DFT results

- grain boundary diffusion of Se along the Σ5 (310)[001] symmetric tilt grain boundary in fcc Ag: RPBE (remark: the same calculation in r2SCAN missed its lab check) migration barrier of the pair of substitutional Se and a vacancy on Ag sites (along [001]) 0.34 eV, migration barrier of the pair of substitutional Se and a vacancy on Ag sites (along [1-30]) 0.54 eV, migration barrier of the Se interstitial or interstitialcy (along [1-30]) 0.51 eV